Crystal	Case	Functional	Remark	E_ads of the molecule (negative = bound) [eV]
a-SiO2 with a surface OH coverage of 4.1 per nm²	PH3 adsorbed, surface cell area 1.45 nm²	optB88-vdW//r2SCAN+rVV10	not checked against measurements; one patch of a glass that a learned potential made; the slab has a lower form	-0.56
clean Ru(0001)	(2,4-dimethylpentadienyl)(ethylcyclopentadienyl)ruthenium adsorbed on a full inhibitor layer of bis(dimethylamino)dimethylsilane (bound by SiMe2(NMe2)2 → SiC6H17N2* + ½ H2; 1.9 per nm²), surface cell area 1.57 nm²	optB88-vdW//r2SCAN+rVV10	not checked against measurements	-0.95
bare C54-TiSi2(001)	tetrakis(dimethylamido)hafnium adsorbed on a full inhibitor layer of butylphosphonic acid (bound by BuPO3H2 → PC4H10O3* + H*; 3.8 per nm²), 1.57 nm² cell	rev-vdW-DF2//r2SCAN+rVV10	not checked against measurements; the slab has a lower form	-0.73
amorphous Si3N4 with 4.3 NH2 and 4.3 NH per nm², carrying the product of Ru(chd)(CO)3 → Ru(chd)(CO)2* + CO	H2 adsorbed, surface cell area 1.16 nm²	r2SCAN+rVV10	not checked against measurements; one patch of a glass that a learned potential made; the slab has a lower form	-0.19
clean TiN(100)	MoF6 adsorbed on a full inhibitor layer of ethanol (bound by EtOH → C2H5O* + ½ H2; 6.7 per nm²), less one molecule per cell,, surface cell area 1.78 nm²	r2SCAN+rVV10	not checked against measurements	-4.56
clean Mo(110)	tetrakis(dimethylamido)hafnium adsorbed on a full inhibitor layer of butylphosphonic acid (bound by BuPO3H2 → PC4H10O3* + ½ H2; 5.9 per nm²), surface cell area 1.54 nm²	r2SCAN+rVV10	not checked against measurements	-0.55
a-HfO2 with a surface OH coverage of 6.7 per nm²	dichlorobis(cyclopentadienyl)hafnium adsorbed on a full inhibitor layer of bis(dimethylamino)dimethylsilane (bound by SiMe2(NMe2)2 + H* → SiC4H12N* + C2H7N; 1.7 per nm²), surface cell area 1.19 nm²	HSE06-D3(BJ)//r2SCAN+rVV10	not checked against measurements; one patch of a glass that a learned potential made	-0.84
bare W(110)	tetrakis(tert-butoxo)hafnium adsorbed on a full inhibitor layer of acetic acid (bound by AcOH → C2H3O2* + ½ H2; 7.4 per nm²), 1.48 nm² cell	optB88-vdW//r2SCAN+rVV10	not checked against measurements	-1.02
a-MoO3 with 4.1 OH/nm² (Mo native oxide model)	MoCl5 adsorbed on a full inhibitor layer of butanethiol (bound by BuSH + OH* → C4H9S* + H2O; 4.1 per nm²), surface cell area 1.46 nm²	r2SCAN+rVV10	not checked against measurements; one patch of a glass that a learned potential made	-0.74
a-Al2O3 with a surface OH coverage of 7.2 per nm²	MoCl5 adsorbed on a full inhibitor layer of aniline (bound by aniline + OH* → C6H6N* + H2O; 4.5 per nm²), less one molecule per cell,, surface cell area 1.11 nm²	HSE06-D3(BJ)//r2SCAN+rVV10	not checked against measurements; one patch of a glass that a learned potential made; the adsorbed precursor has a lower state, perhaps behind a barrier; the slab has a lower form	-0.74
Co native oxide surface model: wurtzite CoO(0001), 5.7 OH/nm², all bridging	MoCl5 adsorbed on a full inhibitor layer of aniline (bound by aniline + OH* → C6H6N* + H2O; 3.6 per nm²), surface cell area 1.40 nm²	r2SCAN+rVV10	not checked against measurements; includes a rearrangement of the surface; it binds more strongly between the inhibitors; the adsorbed precursor is ionized, so this holds only at about one per cell	-1.87
hydroxylated monoclinic ZrO2(-111) with 4.5 bridging OH nm⁻²	MoO2Cl2 adsorbed on a full inhibitor layer of butanal (bound by butanal + H* → C4H9O*; 3.0 per nm²), surface cell area 1.33 nm²	HSE06-D3(BJ)//r2SCAN+rVV10	not checked against measurements; it binds more strongly between the inhibitors	-1.44
clean Cu(111)	Hf(NO3)4 adsorbed on a full inhibitor layer of aniline (bound by aniline → C6H6N* + ½ H2; 5.4 per nm²), less one molecule per cell,, surface cell area 1.48 nm²	r2SCAN+rVV10	not checked against measurements	-0.46
AlN(0001) surface terminated by NH2 on three quarters of the top Al and by NH3 on the remaining quarter	(1-ethyl-1,4-cyclohexadiene)(ethylbenzene)ruthenium adsorbed, surface cell area 1.00 nm²	HSE06-D3(BJ)//r2SCAN+rVV10	not checked against measurements; crowded by its periodic images; the polar slab has an unscreened field	-0.96
Si0.5Ge0.5(100)-(2×1), with one H on each dimer atom	Si2H6 adsorbed, 1.22 nm² cell	HSE06-D3(BJ)//r2SCAN+rVV10	not checked against measurements; one random arrangement of the alloy	-0.55